First-principles data

## Im-3m Nb (100)/P4_32_12 ZnP2 (001)
r2SCAN+rVV10 with HSE06 band edges results
remark: this method failed a lab check: a barrier's change between two metals on one substrate
electron Schottky barrier: 0.902 eV
hole Schottky barrier: 1.22 eV

## ZrS3 on In2Se3-tet
r2SCAN+rVV10 with HSE06 band edges results
band offset CBM(ZrS3) − CBM(In2Se3-tet): -0.603 eV

## F-43m LiAlSi (110) grown on I4_1/amd HfSiO4 (100)
r2SCAN+rVV10 results
interface separation energy: 1.15 J/m²
shortest interfacial contact distance: 1.97 Å
interfacial dipole: 0.105 eV

## P6_3/mmc Mg (10-11) grown on Cmmm BiTi8O7 (010)
r2SCAN+rVV10 results
interface separation energy: 1.28 J/m²
shortest interfacial contact distance: 1.95 Å
Φ(Mg) − Φ(BiTi8O7): -0.302 eV

## F-43m BeSe (110) grown on Pm-3m SrTiO3 (100)
r2SCAN+rVV10 results
interface separation energy: 0.526 J/m²
shortest interfacial contact distance: 1.51 Å
interfacial dipole: 0.593 eV

## P-3m1 Ba3MgNb2O9 (10-12)/Amm2 KNbO3 (010), coincidence cell 2
r2SCAN+rVV10 with HSE06 band edges results
band offset VBM(Ba3MgNb2O9) − VBM(KNbO3): -0.00906 eV
band offset CBM(Ba3MgNb2O9) − CBM(KNbO3): 0.959 eV

## I-42d CuAlSe2 (101)/I4/mmm K2HgO2 (001)
r2SCAN+rVV10 with HSE06 band edges results
band offset VBM(CuAlSe2) − VBM(K2HgO2): -1.52 eV
band offset CBM(CuAlSe2) − CBM(K2HgO2): -2.50 eV

## L10 AgAu (P4/mmm), (101) surface
r²SCAN results
E_surf: 0.91 J/m²

## R-3c LaCuO3 (01-12) grown on Fm-3m Cu (100)
r2SCAN+rVV10 results
interface separation energy: 3.02 J/m²
shortest interfacial contact distance: 1.89 Å
Φ(LaCuO3) − Φ(Cu): 1.64 eV

## F-43m InP (100) grown on P-31m BaSb2O6 (11-20)
r2SCAN+rVV10 results
interface separation energy: 1.26 J/m²
shortest interfacial contact distance: 1.55 Å
interfacial dipole: 0.136 eV

## Fm-3m Cu (111)/R-3m CuCrO2 (1-102)
r2SCAN+rVV10 with HSE06 band edges results
remark: this method failed a lab check: a barrier's change between two metals on one substrate
electron Schottky barrier: 1.73 eV
hole Schottky barrier: 1.53 eV

## SnS2/ZnPS3 van der Waals heterostructure
r2SCAN+rVV10 with HSE06 band edges results
remark: this method failed a lab check: barrier for holes
band offset VBM(ZnPS3) − VBM(SnS2): 0.626 eV

## Pnma PdGe(101) on Fm-3m Cu(111), fit 4
r2SCAN+rVV10 results
interface separation energy: 2.83 J/m²
shortest interfacial contact distance: 2.28 Å
Φ(PdGe) − Φ(Cu): -0.0691 eV

## Pmmn RuB2 (001)/Pmn2_1 Cu3AsS4 (010)
r2SCAN+rVV10 with HSE06 band edges results
remark: this method failed a lab check: a barrier's change between two metals on one substrate
electron Schottky barrier: 0.499 eV
hole Schottky barrier: 0.470 eV

## Pm-3m VIr3(111) on P-3m1 Ta2C(0001)
r2SCAN+rVV10 results
interface separation energy: 6.22 J/m²
shortest interfacial contact distance: 2.52 Å
Φ(VIr3) − Φ(Ta2C): 0.435 eV

## P-3m1 MgI2(0001) on R-3c Al2O3(0001)
r2SCAN+rVV10 with HSE06 band edges results
band offset VBM(MgI2) − VBM(Al2O3): 0.632 eV
band offset CBM(MgI2) − CBM(Al2O3): -3.43 eV

## amorphous Al0.9Si0.1O1.55 on GaN
r2SCAN with hybrid band edges results
remark: a learned potential made the glass; this method failed a lab check: barrier for electrons
electron injection barrier: 2.67 eV

## rock-salt hafnium monocarbide (Fm-3m)
r²SCAN results
rigidity modulus: 195 GPa
Young's modulus (Y): 463 GPa
measured: shear modulus = 179 GPa (rock salt), Young's modulus = 461 GPa (B1 NaCl, 298 K)

## F-43m BN (110) grown on P-3m1 SnS2 (0001)
r2SCAN+rVV10 results
interface separation energy: 0.280 J/m²
shortest interfacial contact distance: 3.29 Å
interfacial dipole: -0.0366 eV

## TaW (Fd-3m)
r²SCAN results
adhesion energy per unit area on MgO(001) from r2SCAN DFT: 0.76 J/m²

## Cmmm Ta5B6 (010) grown on P4_2/mnm MoO2 (100)
r2SCAN+rVV10 results
shortest interfacial contact distance: 1.36 Å

## Im-3m Li (110) grown on Cmce Ga (100)
r2SCAN+rVV10 results
interface separation energy: 1.73 J/m²
shortest interfacial contact distance: 2.55 Å
Φ(Li) − Φ(Ga): -1.17 eV

## Fm-3m Pt (111) grown on C2/m CoGe (100)
r2SCAN+rVV10 results
interface separation energy: 3.67 J/m²
shortest interfacial contact distance: 2.42 Å
Φ(Pt) − Φ(CoGe): 1.09 eV

## Pt (001)/LaInO3 (100)
r2SCAN+rVV10 results
remark: this method failed a lab check: a work of adhesion's change between two substrates
work of interfacial separation per unit area: 1.85 J/m²
Wad (capped at 2γ_metal): 1.85 J/m²
wetting angle: 105 °